Calculated properties

[HISS] substitutional Ge on an In site near the amorphous HfO2/amorphous In3GaZn2O8 interface, 0.7 Å into the amorphous In3GaZn2O8 from interface 2, at a site bonded to 6 O (remark: one site in one model; shallow levels aren't counted): equilibrium charge state over the entire bandgap of amorphous In3GaZn2O8 = 1 e